Computed values

LAK on r2SCAN geometries run on 3C-SiC (F-43m) with Zn on 6.25% of the Si sites (3.0×10²¹ cm⁻³), periodic array of neutral dopants, at the undoped r2SCAN lattice, no spin-orbit coupling (remark: not checked against measurements; its carriers are neither clearly free nor bound; the valence band edge is ill-defined) finished: computed mean energy of the lowest minority-channel dopant-induced gap band relative to the valence-band maximum = 0.14 eV, computed low-energy edge of the first minority-channel impurity band in the forbidden gap, referenced to the valence band edge = -0.03 eV, computed minority-spin lowest impurity band in the gap, top above the valence band maximum = 0.76 eV, occupied fraction of the lowest minority-spin defect band inside the band gap = 87 %, zinc share of the lowest minority-spin impurity-derived band in the band gap = 21 %, share of the lowest minority-spin intragap impurity band carried by the host atoms adjacent to the Zn dopant = 44 %